When a Ga atom (bonded to 5 O; 3.72 Å from the defect) at interstitial H (charge -1; as H on metal; nearest metals Zn at 1.7 Å, In at 1.9 Å, Zn at 2.6 Å, Ga at 2.8 Å and Ga at 3.0 Å) in non-crystalline InGaZnO4 formed by cooling at 270 kelvin per picosecond is calculated with r²SCAN (remark: not checked against measurements; a learned potential made the glass; usually not the lowest form at this charge; without the cell's charged background, about 0.2 eV higher per unit of positive charge; with the core hole its sign may differ), the Ga 1s binding energy shift in the initial-state approximation, relative to the Ga mean in the pristine film is -0.05 eV and the change in the atom's initial-state Ga 1s binding energy on introducing the defect is 0.01 eV.